First-principles data

crystal; system; functional; remark; vertical level above valence band of In0.5Ga0.5As (charge +2 to +1) [eV]; relaxation energy after the vertical transition (charge +2 to +1) [eV]; vertical level above valence band of In0.5Ga0.5As (charge +1 to +2) [eV]; relaxation energy after the vertical transition (charge +1 to +2) [eV]; mass-weighted displacement ΔQ between the charge states (+2/+1) [amu^½ Å]
near-interface P_In in the pseudomorphic In0.5Ga0.5As/InP(001) heterostructure; 1.0 Å into the InP from interface 1, at a site bonded to 2 As + 2 P; HSE06; "one site in one model; this method missed its lab check"; 0.66; 0.24; 0.06; 0.36; 4.2